DFT results

Formula; Case; Theory; Remark; Mixing energy relative to isostructural SiSSe and SnSSe sheets [meV atom⁻¹]
ordered Sn0.25Si0.75SSe; two-dimensional structure; LDA; doubtful: the cell and its end members may not have kept one structure; 39.71